| formula | space group | theory | average net Bader charge per Ru atom [e] | average net Bader charge per Pt atom [e] | average net Bader charge per Ga atom [e] | average net Bader charge per Al atom [e] |
|---|---|---|---|---|---|---|
| RuPtGaAl | Pmmm | r²SCAN | -1.14 | -1.70 | 0.70 | 2.14 |